Calculated properties

amorphous phase of In-Ga-Zn-O with 2:1:2 cation stoichiometry, O atom (bonded to 1 In and 2 Zn; 1.73 Å from the defect) at interstitial H (charge -1; as a hydroxyl; nearest metals Zn at 2.6 Å, In at 2.7 Å, In at 2.7 Å, In at 2.8 Å and Zn at 3.0 Å)
functional: r2SCAN meta-GGA
remark: not checked against measurements; a learned potential made the glass; metals trap two of the electrons, and in HSE06 such forms are almost never as stable as charge +1; includes a lasting rearrangement of the glass; without the cell's charged background, about 0.2 eV higher per unit of positive charge; with the core hole its sign may differ
initial-state O 1s binding-energy shift (relative to its element's mean in the defect-free film): -0.30 eV
initial-state O 1s binding-energy shift (relative to the same atom without the defect): 0.47 eV

a-InZnO (In:Zn = 1:1), O atom (bonded to 2 In and 2 Zn; 3.04 Å from the defect) at interstitial H (charge -1; as H on metal; nearest metals In at 1.8 Å, Zn at 2.3 Å, Zn at 2.6 Å, Zn at 2.7 Å and In at 3.2 Å)
functional: r2SCAN meta-GGA
remark: not checked against measurements; a learned potential made the glass; usually not the lowest form at this charge; without the cell's charged background, about 0.2 eV higher per unit of positive charge; with the core hole its sign may differ
initial-state O 1s binding-energy shift (relative to its element's mean in the defect-free film): 0.22 eV
initial-state O 1s binding-energy shift (relative to the same atom without the defect): -0.12 eV

a-GaZnO (Ga:Zn = 1:1), O atom (bonded to 1 Ga and 2 Zn; 3.90 Å from the defect) at interstitial H (charge -1; as a hydroxyl; nearest metals Ga at 2.4 Å, Zn at 2.4 Å, Zn at 2.7 Å, Zn at 3.1 Å and Zn at 3.2 Å)
functional: r2SCAN meta-GGA
remark: not checked against measurements; a learned potential made the glass; metals trap two of the electrons, and in HSE06 such forms are almost never as stable as charge +1; includes a lasting rearrangement of the glass; without the cell's charged background, about 0.2 eV higher per unit of positive charge; with the core hole its sign may differ
initial-state O 1s binding-energy shift (relative to its element's mean in the defect-free film): 0.03 eV
initial-state O 1s binding-energy shift (relative to the same atom without the defect): 0.04 eV

amorphous phase of In-Ga-Zn-O with 4:1:1 cation stoichiometry, O atom (neighbours Ga at 1.86 Å (which has 4 O), Ga at 1.90 Å (4 O), In at 2.19 Å (5 O); 2.61 Å from the defect) at interstitial H (charge -1; as H on metal; nearest metals Zn at 1.7 Å, Ga at 1.7 Å, Zn at 2.3 Å, Zn at 2.7 Å and Ga at 3.1 Å)
functional: r2SCAN meta-GGA
remark: not checked against measurements; a learned potential made the glass; usually not the lowest form at this charge; without the cell's charged background, about 0.2 eV higher per unit of positive charge; with the core hole its sign may differ
initial-state O 1s binding-energy shift (relative to its element's mean in the defect-free film): 0.14 eV
initial-state O 1s binding-energy shift (relative to the same atom without the defect): -0.42 eV

amorphous phase of In-Ga-Zn-O with 5:1:6 cation stoichiometry, O atom (bonded to 2 In and 1 Ga; 3.86 Å from the defect) at an O vacancy holding one H (charge -1; as H on metal; the missing O was bonded to 1 In, 1 Ga and 1 Zn; nearest metals Ga at 1.8 Å, Zn at 2.1 Å, In at 2.7 Å, In at 3.0 Å and Zn at 3.0 Å)
functional: r2SCAN meta-GGA
remark: not checked against measurements; a learned potential made the glass; it may ionize in a larger cell; metals trap two of the electrons, and in HSE06 such forms are almost never as stable as charge +1; includes a lasting rearrangement of the glass; without the cell's charged background, about 0.2 eV higher per unit of positive charge; with the core hole its sign may differ
initial-state O 1s binding-energy shift (relative to its element's mean in the defect-free film): 0.19 eV
initial-state O 1s binding-energy shift (relative to the same atom without the defect): -0.06 eV

InGaZnO4 quenched into the amorphous state at 270 K ps⁻¹, O atom (bonded to 3 In and 1 Zn; 3.18 Å from the defect) at an O vacancy holding one H (charge +1; as H on metal; the missing O was bonded to 1 In, 1 Ga and 2 Zn; nearest metals Ga at 1.9 Å, Zn at 2.0 Å, In at 2.1 Å, Zn at 2.6 Å and Ga at 3.5 Å)
functional: r2SCAN meta-GGA
remark: not checked against measurements; a learned potential made the glass; without the cell's charged background, about 0.2 eV higher per unit of positive charge; with the core hole its sign may differ
initial-state O 1s binding-energy shift (relative to its element's mean in the defect-free film): 0.06 eV
initial-state O 1s binding-energy shift (relative to the same atom without the defect): 0.44 eV

a-GaZnO (Ga:Zn = 5:1), O atom (bonded to 3 Ga; 2.36 Å from the defect) at interstitial H (charge -1; as H on metal; nearest metals Ga at 1.6 Å, Ga at 2.4 Å, Ga at 2.9 Å, Ga at 3.0 Å and Zn at 3.1 Å)
functional: r2SCAN meta-GGA
remark: not checked against measurements; a learned potential made the glass; usually not the lowest form at this charge; without the cell's charged background, about 0.2 eV higher per unit of positive charge; with the core hole its sign may differ
initial-state O 1s binding-energy shift (relative to its element's mean in the defect-free film): -0.15 eV
initial-state O 1s binding-energy shift (relative to the same atom without the defect): -0.31 eV

amorphous In-Ga-Zn oxide (In:Ga:Zn = 3:1:2), O atom (bonded to 1 In, 1 Ga and 1 Zn; 2.72 Å from the defect) at interstitial H (charge -1; as H on metal; nearest metals Zn at 1.6 Å, Zn at 1.7 Å, Ga at 3.1 Å, In at 3.3 Å and In at 3.3 Å)
functional: r2SCAN meta-GGA
remark: not checked against measurements; a learned potential made the glass; usually not the lowest form at this charge; without the cell's charged background, about 0.2 eV higher per unit of positive charge; with the core hole its sign may differ
initial-state O 1s binding-energy shift (relative to its element's mean in the defect-free film): -0.67 eV
initial-state O 1s binding-energy shift (relative to the same atom without the defect): -0.27 eV